First-principles data

We ran r2SCAN+rVV10 with HSE06 band edges on a substitutional fluorine impurity at the sulfur site (F(S)) in BS2 (boron disulfide) (space group P2_1/c) (site 4e at 0.39 0.74 0.78) and found that its number of unpaired electrons per defect of charge 0 is 1 and its number of unpaired electrons per defect of charge -1 is 0.00.